Ti0.62Ta0.23Sc0.1Zr0.05O2.065 glass was studied in r2SCAN+rVV10 (remark: a learned potential made the glass), where its isochoric specific heat capacity from harmonic phonons at 500 K equals 0.594 J g⁻¹ K⁻¹ and its isochoric specific heat capacity from harmonic phonons at 600 K equals 0.616 J g⁻¹ K⁻¹.
Al0.4Si0.4Ca0.2OxNy glass (N/(N+O) = 0.28) was studied in r2SCAN+rVV10 (remark: a learned potential made the glass), where its isochoric specific heat capacity from harmonic phonons at 500 K equals 0.950 J g⁻¹ K⁻¹ and its isochoric specific heat capacity from harmonic phonons at 600 K equals 1.00 J g⁻¹ K⁻¹.
Al0.46K0.25Si0.16Sr0.13O1.265 glass was studied in r2SCAN+rVV10 (remark: a learned potential made the glass), where its isochoric specific heat capacity from harmonic phonons at 500 K equals 0.826 J g⁻¹ K⁻¹ and its isochoric specific heat capacity from harmonic phonons at 600 K equals 0.863 J g⁻¹ K⁻¹.
Within r2SCAN+rVV10, Al0.8B0.2O1.5 glass (remark: a learned potential made the glass) is found to have an isochoric specific heat capacity from harmonic phonons at 100 K of 0.225 J g⁻¹ K⁻¹, an isochoric specific heat capacity from harmonic phonons at 150 K of 0.400 J g⁻¹ K⁻¹, an isochoric specific heat capacity from harmonic phonons at 200 K of 0.558 J g⁻¹ K⁻¹, an isochoric specific heat capacity from harmonic phonons at 250 K of 0.691 J g⁻¹ K⁻¹, an isochoric specific heat capacity from harmonic phonons at 300 K of 0.799 J g⁻¹ K⁻¹ and an isochoric specific heat capacity from harmonic phonons at 400 K of 0.952 J g⁻¹ K⁻¹.
Al0.77Ti0.23O1.615 glass was studied in r2SCAN+rVV10 (remark: a learned potential made the glass), where its isochoric specific heat capacity from harmonic phonons at 500 K equals 0.953 J g⁻¹ K⁻¹ and its isochoric specific heat capacity from harmonic phonons at 600 K equals 1.00 J g⁻¹ K⁻¹.
Within r2SCAN+rVV10, Ge31S17Si9Te43 glass (remark: a learned potential made the glass) is found to have an isochoric specific heat capacity from harmonic phonons at 100 K of 0.199 J g⁻¹ K⁻¹, an isochoric specific heat capacity from harmonic phonons at 150 K of 0.234 J g⁻¹ K⁻¹, an isochoric specific heat capacity from harmonic phonons at 200 K of 0.253 J g⁻¹ K⁻¹, an isochoric specific heat capacity from harmonic phonons at 250 K of 0.265 J g⁻¹ K⁻¹, an isochoric specific heat capacity from harmonic phonons at 300 K of 0.272 J g⁻¹ K⁻¹ and an isochoric specific heat capacity from harmonic phonons at 400 K of 0.280 J g⁻¹ K⁻¹.
Ta0.7La0.3O2.2 glass was studied in r2SCAN+rVV10 (remark: a learned potential made the glass), where its isochoric specific heat capacity from harmonic phonons at 100 K equals 0.136 J g⁻¹ K⁻¹, its isochoric specific heat capacity from harmonic phonons at 150 K equals 0.194 J g⁻¹ K⁻¹, its isochoric specific heat capacity from harmonic phonons at 200 K equals 0.239 J g⁻¹ K⁻¹, its isochoric specific heat capacity from harmonic phonons at 250 K equals 0.273 J g⁻¹ K⁻¹, its isochoric specific heat capacity from harmonic phonons at 300 K equals 0.297 J g⁻¹ K⁻¹ and its isochoric specific heat capacity from harmonic phonons at 400 K equals 0.330 J g⁻¹ K⁻¹.
Hf0.67Zr0.2Si0.13O2 glass was studied in r2SCAN+rVV10 (remark: a learned potential made the glass), where its isochoric specific heat capacity from harmonic phonons at 500 K equals 0.379 J g⁻¹ K⁻¹ and its isochoric specific heat capacity from harmonic phonons at 600 K equals 0.393 J g⁻¹ K⁻¹.
Within r2SCAN+rVV10, amorphous Sb19Si12Se41Te28 (remark: a learned potential made the glass) is found to have an isochoric specific heat capacity from harmonic phonons at 500 K of 0.258 J g⁻¹ K⁻¹ and an isochoric specific heat capacity from harmonic phonons at 600 K of 0.260 J g⁻¹ K⁻¹.
amorphous Zn49In39Al12 oxide was studied in r2SCAN+rVV10 (remark: a learned potential made the glass), where its isochoric specific heat capacity from harmonic phonons at 100 K equals 0.201 J g⁻¹ K⁻¹, its isochoric specific heat capacity from harmonic phonons at 150 K equals 0.288 J g⁻¹ K⁻¹, its isochoric specific heat capacity from harmonic phonons at 200 K equals 0.355 J g⁻¹ K⁻¹, its isochoric specific heat capacity from harmonic phonons at 250 K equals 0.404 J g⁻¹ K⁻¹, its isochoric specific heat capacity from harmonic phonons at 300 K equals 0.439 J g⁻¹ K⁻¹ and its isochoric specific heat capacity from harmonic phonons at 400 K equals 0.483 J g⁻¹ K⁻¹.
Within DFT-r2SCAN, B24Fe70W6 glass (remark: a learned potential made the glass) is found to have an isochoric specific heat capacity from harmonic phonons at 500 K of 0.443 J g⁻¹ K⁻¹ and an isochoric specific heat capacity from harmonic phonons at 600 K of 0.452 J g⁻¹ K⁻¹.
Within r2SCAN+rVV10, amorphous Ge17Se55S28 (remark: a learned potential made the glass) is found to have an isochoric specific heat capacity from harmonic phonons at 500 K of 0.374 J g⁻¹ K⁻¹ and an isochoric specific heat capacity from harmonic phonons at 600 K of 0.377 J g⁻¹ K⁻¹.